Computed values

crystal & symmetry & functional & ΔEf [eV/atom] \\
\hline
Li₃Nb₄VO₁₂ & P1, No. 1 & r2SCAN+U & -2.80 \\